Simulation summary

tetragonal AlInSc₆N₈ in P-42m, neutral Sc vacancy (V_Sc) (site 3 of 3), 32-atom cell, from the pure elements by PET-OMat-S+D3(BJ) (machine-learned potential) -> formation energy E_f 10.18 eV
trigonal MnZr₃Sc₃As₂ in P31m, neutral Mn on the Sc site (Mn_Sc), 27-atom cell, from the pure elements by HSE06 hybrid DFT (remark: doubtful: it includes the strain energy of another functional's geometry) -> formation energy E_f -1.83 eV
tetragonal CoRb₅TeO₂ in P4/mmm, neutral Rb vacancy (V_Rb) (13-fold site), 36-atom cell, from the pure elements by DFT (PBEsol) -> formation energy E_f 1.07 eV
trigonal AlGaNP in P3m1, neutral N vacancy (V_N), 36-atom cell, from the pure elements by DFT (PBEsol) -> formation energy E_f 2.31 eV
Y4GeBi2Te in P2/m, neutral Bi-on-Te antisite, 32-atom cell, from the pure elements by DFT (PBEsol) -> formation energy E_f 1.37 eV
tetragonal GaAu₂Ba₅ in I4/mcm, neutral Au on the Ga site (Au_Ga), 32-atom cell, from the pure elements by HSE06 hybrid DFT (remark: doubtful: it includes the strain energy of another functional's geometry) -> formation energy E_f -0.69 eV
tetragonal GaAu₄Ba₂Ge₃ in P-4m2, neutral interstitial H atom (Hᵢ), 30-atom cell, from the pure elements by PET-OMat-S (machine-learned potential) -> formation energy E_f 0.22 eV
Hf3Co4Si4 in Immm, neutral Hf vacancy (6-fold site), 33-atom cell, from the pure elements by DFT (PBEsol) -> formation energy E_f 3.78 eV
orthorhombic Pd₂Pt₂La₃Ge₄ in Immm, neutral La vacancy (V_La) (14-fold site), 33-atom cell, from the pure elements by SevenNet-0 (machine-learned potential) -> formation energy E_f 3.61 eV
Cs2MgPb in Cmcm, neutral He interstitial, 32-atom cell, from the pure elements by HSE06 hybrid DFT -> formation energy E_f 0.49 eV
tetragonal InY₄Se₃ in I4/mmm, neutral In vacancy (V_In), 32-atom cell, from the pure elements by DFT-LDA (remark: doubtful: it includes the strain energy of another functional's geometry) -> formation energy E_f 2.36 eV
orthorhombic Pt₂B in Fddd, neutral Pt vacancy (V_Pt), 24-atom cell, B-rich by r²SCAN-L (remark: doubtful: it includes the strain energy of another functional's geometry) -> formation energy E_f 0.94 eV
monoclinic AsOF in P2₁, neutral As vacancy (V_As), 36-atom cell, from the pure elements by MS-PBEl (remark: doubtful: it includes the strain energy of another functional's geometry) -> formation energy E_f 5.12 eV
trigonal Zr₂Hf₂Se₅Te₃ in P3m1, neutral Hf on the Zr site (Hf_Zr) (site 1 of 2), 36-atom cell, from the pure elements by r²SCAN+D3(BJ) -> formation energy E_f 0.14 eV
BaBS3 in P1, neutral B vacancy (site 2 of 2), 30-atom cell, from the pure elements by HSE06 hybrid DFT -> formation energy E_f 2.85 eV
orthorhombic NiPt₄RuGe₄ in Amm2, neutral Ge vacancy (V_Ge) (next to 2 Ni, 4 Pt and 2 Ru), 30-atom cell, from the pure elements by TM (remark: doubtful: it includes the strain energy of another functional's geometry) -> formation energy E_f 2.67 eV
trigonal Mo₅WN₃ in P3m1, neutral Mo on the W site (Mo_W), 36-atom cell, from the pure elements by HSE06 hybrid DFT (remark: doubtful: it includes the strain energy of another functional's geometry) -> formation energy E_f -0.23 eV
orthorhombic Al₇As₄Sb₃ in Imm2, neutral Al on the As site (Al_As) (site 2 of 2), 28-atom cell, from the pure elements by DFT (PBEsol) (remark: doubtful) -> formation energy E_f 3.25 eV
Sr3VN3 in Cmcm, neutral V vacancy, 28-atom cell, from the pure elements by HSE06 hybrid DFT -> formation energy E_f 7.85 eV
triclinic Cd₆Pb₂Se₅Te₃ in P1, neutral Se on the Pb site (Se_Pb) (next to 4 Se and 1 Te), 32-atom cell, from the pure elements by r2SCAN meta-GGA -> formation energy E_f 1.61 eV
tetragonal GaPd₂Mg in P4/mmm, neutral Mg vacancy (V_Mg), 32-atom cell, from the pure elements by r2SCAN meta-GGA -> formation energy E_f 1.73 eV
trigonal GaInF₆ in P-31c, neutral interstitial O atom (Oᵢ), 48-atom cell, from the pure elements by optB88-vdW (remark: doubtful: it includes the strain energy of another functional's geometry) -> formation energy E_f 2.59 eV
trigonal SnGe₅ in P-3m1, neutral Ge vacancy (V_Ge) (site 3 of 5), 36-atom cell, Sn-rich by DFT (PBEsol) (remark: doubtful) -> formation energy E_f 1.82 eV
orthorhombic Zr₃Ge₂SiN₈ in Imm2, neutral Ge vacancy (V_Ge), 28-atom cell, from the pure elements by TM (remark: doubtful: it includes the strain energy of another functional's geometry) -> formation energy E_f 3.08 eV
orthorhombic In₂Au₄Pd in Cmmm, neutral In on the Au site (In_Au) (site 2 of 2), 28-atom cell, from the pure elements by HSE06 hybrid DFT (remark: doubtful: it includes the strain energy of another functional's geometry) -> formation energy E_f 0.09 eV
cubic CuCa₄ in Pm-3m, neutral Ca vacancy (V_Ca) (12-fold site), 40-atom cell, Cu-rich by r2SCAN meta-GGA -> formation energy E_f 0.80 eV
Cd3Sn3WO12 in R3, neutral Cd vacancy, 38-atom cell, from the pure elements by DFT (PBEsol) -> formation energy E_f 5.34 eV
cubic Au₇Pt in Fm-3m, neutral interstitial Au (Auᵢ), 32-atom cell, Pt-rich by r2SCAN meta-GGA -> formation energy E_f 3.85 eV
Ti3Ga2N in P4132, neutral Ti vacancy, 24-atom cell, from the pure elements by r²SCAN+SOC -> formation energy E_f 2.80 eV
tetragonal In₅PdSc in P4/mmm, neutral interstitial O atom (Oᵢ), 28-atom cell, from the pure elements by HSE06 hybrid DFT (remark: doubtful: it includes the strain energy of another functional's geometry) -> formation energy E_f -1.99 eV
tetragonal Ni₃RhCa₂Sb₄ in P-4m2, neutral Sb vacancy (V_Sb) (site 3 of 3), 30-atom cell, from the pure elements by r2SCAN meta-GGA -> formation energy E_f 3.24 eV
ScGaAlN3 in Cmc21, neutral N vacancy (next to 2 Al and 2 Ga), 24-atom cell, from the pure elements by HSE06 hybrid DFT (remark: doubtful: it includes the strain energy of another functional's geometry) -> formation energy E_f 4.59 eV